Formula  Symmetry  System  Method  Remark  Result
hafnium zirconium oxide (HfZr4O10)  I4/mmm  yttrium replacing zirconium (site 1 of 2), 25% Y doping  DFT-LDA  doubtful  total spin moment per cell 0.397 μB; largest local magnetic moment (spin contribution) 0.097 μB
ZrPtSe2Te2  Pm  two-dimensional crystal, thickness 1 layer  DFT (PBEsol)  -  electron affinity χ 4.37 eV
MgSnCTe  -  thin film exposing the (11-20) face, about 8 Å thick, orientation given in the ordered crystal's axes, with selenium in place of the outermost tellurium  revPBE+D3(BJ)  doubtful: the gap is so narrow that the bands may be crossed or inverted  calculated min. direct gap 0.210 eV
WMo intermetallic  Cmmm  (010) surface, 8.9 Å slab  optB86b-vdW  -  N(E) within ~0.2 eV of E_F 0.802 states/eV per atom
krutaite (copper diselenide)  -  (001) surface, 9.1 Å slab  DFT (PBEsol)  -  WF 5.09 eV
Al4Se3S  P3m1  neutral antisite selenium on the sulfur sublattice, 32-atom simulation cell, with respect to the elemental phases  DFT-LDA  doubtful: it includes the strain energy of another functional's geometry  formation enthalpy 0.43 eV
SrBi3 intermetallic  -  thin film exposing the (111) face, about 12 Å thick, with phosphorus in place of the outermost bismuth  DFT (PBEsol)  -  WF 3.75 eV
Pb2SSe  Pmmn  (100) surface, 8.6 Å film  DFT (PBE)  -  specific surface energy 0.23 J/m^2
tantalum titanium boride (TaTiB2)  R-3m  (10-10) surface, 4.7 Å slab  DFT (PBE)  -  average nearest-neighbor distance ⟨d_NN⟩ 2.200 Å; slab thickness between the outermost nuclei 4.658 Å; minimum interatomic distance 2.134 Å
hafnium tantalum nitride (HfTaN2)  P-6m2  -  DFT (PBE)  -  N(E) within ~0.4 eV of E_F 0.339 states/eV per atom; G_VRH 174.5 GPa; Hill-averaged Young's modulus 436.9 GPa; single-crystal elastic constant C11 563.5 GPa; single-crystal elastic constant C12 171.6 GPa; single-crystal elastic constant C13 147.4 GPa
WMoTe4  Cm  sheet, 2 layers  DFT (r2SCAN)  doubtful  electron affinity χ 3.76 eV
CaGa2 intermetallic  -  thin film exposing the (10-10) face, ca. 8 Å thick  PBEsol+D3(BJ)  -  WF 4.54 eV
zinc metagermanate (ZnGeO3)  Ibam  -  DFT (PBE)  -  V/N 14.4 Å³ per atom
hafnium zirconium sulfide (Hf2ZrS6)  C2/m  -  PBE+D3(BJ)  -  unit-cell parameter a 13.08 Å; unit-cell parameter b 3.616 Å; lattice constant c 8.496 Å; theoretical density 5.457 g/cm^3; average nearest-neighbor distance ⟨d_NN⟩ 2.542 Å; lattice parameter β (conventional cell) 103.9 deg
Cu2WS2Se2  Fmm2  -  PBE+D3(BJ)  without LO-TO splitting  highest Γ-point phonon frequency 436 1/cm
CuAl2SiN4  P-6m2  -  DFT (PBE)  -  N(E) within ~0.2 eV of E_F 0.182 states/eV per atom